Calculated properties

compound	symmetry	case	theory	result
La5B2N4O2	P-1, #2	neutral V(O) center, 26-atom simulation cell	r2SCAN	electronic density of states near the Fermi level (within about 0.4 eV) 0.281 states/eV per atom
AlGaPtSc	-	(110) thin film, roughly 12 angstroms thick, using the ordered phase's crystallographic axes, outermost scandium atoms replaced by lutetium	HSE12s	electronic density of states near the Fermi level (within about 0.2 eV) 0.386 states/eV per atom